First-principles data

[ωB97M-V//r²SCAN+rVV10] bulk ZnF2 (P42/mnm), etch reaction ZnF2(s) + CH4(g) → ZnF(CH3)(g) + HF(g) (remark: only r2SCAN+rVV10 has a lab check's verdict): energy of the overall reaction per atom removed = 3.31 eV
[RPBE on rescaled r²SCAN geometries] TaN (P-6m2), free-standing 1.76 nm thick (11-20) film, 12 atomic layers: largest local magnetic moment on any atom = 0.35 μB, minimum atomic magnetic moment m_min (negative when opposite to the largest moment) = 0.00 μB, net magnetic moment per 24-atom cell (sum of atomic moments) = 0.90 μB
[HSE] bixbyite In2O3 (Ia-3), Ge on In's site next to N on O's site, charge +3, spin 1/2, on the In site with 6 O at a mean 2.19 Å, about C1 symmetry: combined contribution of all germanium atoms to the net spin magnetisation = 0.00 electrons, combined contribution of all indium atoms to the net spin magnetisation = 0.02 electrons, combined contribution of all nitrogen atoms to the net spin magnetisation = 0.70 electrons, combined contribution of all oxygen atoms to the net spin magnetisation = 0.28 electrons
[harmonic transition-state theory on optB88-vdW//rev-vdW-DF2] reaction Rh(EtCp)* + O* → Rh* + cyclo[C(CH2CH3)(O)CHCHCHCH]* on Rh(211) (remark: the same calculation in rev-vdW-DF2 missed its lab check on barriers; the saddle is only one stage's, and another may be higher; DFT didn't follow the whole path): log10 k_fwd (s⁻¹ per site, unit coverages) at 200 °C = -10.1, log10 k_fwd (s⁻¹ per site, unit coverages) at 300 °C = -6.2, log10 k_fwd (s⁻¹ per site, unit coverages) at 400 °C = -3.5, log10 of the reverse rate constant in s⁻¹ at 300 °C, per site at unit coverages = 4.6
[transition-state theory on rev-vdW-DF2//r²SCAN+rVV10] bare Ru(0001), reaction CoCp(CO)2 → Co(C5H5)(CO)* + CO* (CoCp(CO)2 = dicarbonyl(cyclopentadienyl)cobalt) at a full inhibitor layer of aniline (bound by aniline → C6H6N* + ½ H2; 1.9 per nm²), less one molecule per cell,, 1.57 nm² cell, gas at 10 Pa (remark: not checked against measurements; with estimated vibrations): Arrhenius activation energy E_a with the adsorbed state as initial state, T = 250 °C = 0.51 eV, log10 k_fwd (k_fwd in s⁻¹, adsorbed reactant) at 250 °C = 8.1, base-10 logarithm of the reverse rate coefficient in s⁻¹ at 250 °C = 4.8, log10 of the forward rate per site in s⁻¹ at 250 °C, ignoring the reverse reaction = 4.2
[GGA-PBEsol] a single Mo adatom on Cu(111) with Si in a quarter of its top layer (remark: not checked against measurements; functionals disagree on its spin; the added element's arrangement is assumed): lowest hopping diffusion barrier = 0.653 eV
[ωB97M-V/SMD//B3LYP-D4 with no outer waters] aqueous conversion of [In(CH3S)(H2O)5]²⁺ (distorted octahedral, singlet, ligand bound by 1 thiol S) to [In(CH3S)(H2O)6]²⁺ (pentagonal bipyramidal, singlet, ligand bound by 1 thiol S), balanced by liquid water; ligand, in any protonation state: methanethiolate (remark: not checked against measurements): standard Gibbs energy change at 25 °C = 17.7 kJ mol⁻¹
[LAK on r²SCAN geometries] amorphous oxide with a metal composition of In:Ga:Zn = 2:1:1, In atom (bonded to 6 O and 1 H; to 6 O without the defect; 2.44 Å from the defect) at interstitial H (charge -1; as H on metal; nearest metals Zn at 1.6 Å, In at 2.0 Å, In at 2.4 Å, Zn at 2.8 Å and Ga at 3.7 Å) (remark: such values missed their lab check, which had only other elements; a learned potential made the glass; usually not the lowest form at this charge; includes a lasting rearrangement of the glass): ¹¹⁵In C_Q = 211 MHz
[HSE06 on r²SCAN+rVV10 geometries] yttrium-doped ZrO2 in the polar Pca2_1 phase, Y on 6.25% of cation sites with compensating V_O on 1.56% of O sites, (111) film at -3% biaxial strain, one quasi-random Zr30Y2O63 cell, uniform polarization reversal with oxygen crossing the cation planes, through Pbcm: calculated band gap (at the transition state) = 4.5 eV
[scalar-relativistic Hartree-Fock] isolated neutral Ag–I diatomic system, lowest electronic state found, relative to the separate atoms (remark: not checked against measurements): interaction energy at a separation of 1.4 Å = 49.07 eV, interaction energy at a separation of 1.5 Å = 31.91 eV, interaction energy at a separation of 1.6 Å = 20.63 eV, interaction energy at a separation of 1.8 Å = 8.047 eV, interaction energy at a separation of 2 Å = 2.268 eV, interaction energy at a separation of 2.2 Å = -0.361 eV
[HSE] BN (F-43m), vacancy of N, charge 0, spin 1/2, about D2d symmetry, nucleus: N with 4 B at 1.53 to 1.56 Å, 1.53 Å from the atom with the most spin, mean of 8 alike: isotropic part of the nitrogen-14 hyperfine tensor = 6.26 MHz, nitrogen-14 anisotropic hyperfine parameter (A∥ − a)/2 = 0.94 MHz, ¹⁴N quadrupole coupling constant e²qQ/h = 0.21 MHz, EFG asymmetry parameter η = 0.71, integrated spin magnetization in the atom's Voronoi volume = 0.016 electrons, s-orbital spin population in the atom's PAW sphere = 0.002 electrons
[rev-vdW-DF2] BMe3 adsorbed on bare NiSi(010), in the setting Pnma, whose b is the shortest axis, coverage 0.89 per nm², intact (remark: may include a relaxation of the slab itself; the thin slab distorts; the surface is metastable, as it has a lower form): shortest adsorbate–surface C–Ni distance = 2.26 Å
[rev-vdW-DF2//r²SCAN+rVV10] amorphous HfO2 with 6.7×10¹⁴ OH/cm², reaction O-H* + Hf(NMe2)4 → O-Hf(NMe2)3* + HNMe2 (Hf(NMe2)4 = tetrakis(dimethylamido)hafnium) at a full inhibitor layer of (diethylamino)trimethylsilane (bound by SiMe3(NEt2) + H* → SiC3H9* + C4H11N; 2.5 per nm²), 1.19 nm² cell (remark: not checked against measurements; a surface atom is drawn up, over an unknown barrier; one patch of a glass that a learned potential made): reaction energy to the adsorbed products, relative to the separated reactants = -0.33 eV, ΔE_rxn (separated reactants → separated products) = -0.05 eV
[RPBE//rev-vdW-DF2] reaction TiF4* + H* → TiF3* + HF* on Al-terminated Al3Ti(110) (remark: the saddle is only one stage's, and another may be higher; DFT didn't follow the whole path): ΔE‡ from the separately adsorbed reactants = 1.91 eV
[HSE06 on r²SCAN geometries] InGaZnO4 in the amorphous phase, O atom (bonded to 2 In and 2 Zn; 3.53 Å from the defect) at interstitial H (charge -1; as a hydroxyl; nearest metals Zn at 2.3 Å, In at 2.4 Å, Zn at 2.4 Å, Zn at 2.5 Å and Zn at 2.8 Å) (remark: such values missed their lab check; a learned potential made the glass; it may ionize in a larger cell; metals trap two of the electrons, and in HSE06 such forms are almost never as stable as charge +1; includes a lasting rearrangement of the glass): ¹⁷O C_Q = -2.73 MHz
[harmonic transition-state theory on rev-vdW-DF2] the reaction SiClI* → SiI* + Cl* on Si-terminated tetragonal MoSi2(112) (remark: this method missed its lab check on barriers; the surface itself rearranges): log10 of the reverse rate constant in s⁻¹ at 300 °C, per site at unit coverages = 7.1
[r²SCAN] beta-Si3N4 (P63/m), interstitial B: Bader charge of the B atom in charge state +3 = 2.26 e, Bader charge of the B atom in charge state +2 = 1.62 e, Bader charge of the B atom in charge state -3 = -1.69 e
[RPBE] interstitial H at the Si-terminated CoSi2(111)–Ta-terminated WC-type TaN(0001) coincidence boundary, one solute atom per 0.86 nm², matched at 7:12 surface cells, rotated by 10.9°, TaN strained by -2.2% and -2.2% (remark: the same calculation in r2SCAN missed its lab check; an idealized interface, with no sites tried inside the TaN; the conductor would break within itself first): ΔW_sep per solute atom (Rice-Wang), solute on the TaN fracture surface, negative for embrittlement = -0.96 eV
[ωB97M-V//ωB97X-D3(BJ)] gaseous N2H4, name: hydrazine: vertical ionisation energy (VIE) = 10.07 eV, AIE = 7.85 eV
[one-shot HSE06 on r²SCAN+rVV10 orbitals and geometries] a free-standing (001) film of 10 cation layers cut from rutile (P42/mnm) TiO2, 2×2 cell, with 2 H2O taken up on each face per 84 Å² cell (remark: not checked against measurements; sensitive to the arrangement of H; the k-mesh can miss a band edge): ionisation energy (mean of both faces) = 7.92 eV
[PBEsol on r²SCAN geometries] boron arsenide (BAs) (F-43m), intrinsic SF on (111), with 10×10²⁰ free holes per cm³ (remark: not checked against measurements): fault energy per unit area = 24.5 mJ/m²
[HSE] zinc-blende indium(III) phosphide (F-43m), V_P, net spin 1 μB at charge +2 and 0 μB at charge +1 (remark: one charge is never the lowest (negative U); one vibration describes it poorly; from an extrapolated curve; such barriers missed their lab check, and real ones can be far lower): ΔE_b for e⁻ capture (Marcus), initial charge state +2 = 0.13 eV, Marcus activation energy for hole capture by the defect in charge state +1 = 0.12 eV
[ωB97M-V//ωB97X-D3(BJ)] gas-phase dissociation Al(iPr)Cl2⁻ → AlCl2 + iPr⁻ (remark: not checked against measurements): energy of dissociation at 0 K = 4.28 eV
[PBEsol ΔSCF on r²SCAN+rVV10 geometries] clean Ge(100)-p(2×2) with buckled dimers, Cl atom (in Cl3Hf; bonded to Hf; Cl-Hf 2.29 Å) of the adsorbed product of the step HfCl4 → HfCl3* + Cl*, coverage 0.78 per nm² (remark: its lab check passed, but had no case like this; the product may have lower forms; less sure, as electrons probably drifted into a level that the hole pulls down): Cl 2p3/2 core-level binding energy (CLBE, from the surface's pre-adsorption vacuum level, aligned to one measured peak) = 203.95 eV